Simulation summary

wurtzite InSb
functional: DFT-PBEsol
total energy with respect to the C2/m structure: -136.9 meV per atom

orthorhombic Ti3Pt3Ge2Si (Imm2)
functional: DFT (r2SCAN)
a: 4.186 angstrom
b lattice parameter: 12.57 angstrom
unit-cell parameter c: 5.924 angstrom
theoretical density: 9.614 g/cc
mean distance to the closest neighbouring atom: 2.539 angstrom
shortest bond length from Pt to its first coordination sphere: 2.513 angstrom